Computed values

[transition-state theory on rev-vdW-DF2//r²SCAN+rVV10 (no better than guessing on published processes)] Si0.5Ge0.5(100)-(2×1), with one H on each dimer atom versus amorphous HfO2 with 6.7 OH per nm², initial uptake of tetrakis(dimethylamido)hafnium after the inhibitor butanethiol (100 Pa; a full layer wherever it stays), p_precursor = 10 Pa (remark: this method missed its lab check on sticking probabilities; first steps on ideal surfaces, not a film's selectivity; one patch of a glass that a learned potential made; the limits are for a further step that takes 1 s or no time; this approach missed its lab check on selectivity; uptake on H-terminated SiGe may be too low; uptake on HfO2 may be too low): lower bound on log10 S at 150 °C (S being the uptake rate on H-terminated SiGe divided by that on HfO2) = -3.0, lower bound on log10 S at 250 °C (S being the uptake rate on H-terminated SiGe divided by that on HfO2) = -3.4, upper limit of log10 uptake-rate selectivity for H-terminated SiGe over HfO2 at 150 °C = 6.2, upper limit of log10 uptake-rate selectivity for H-terminated SiGe over HfO2 at 250 °C = 6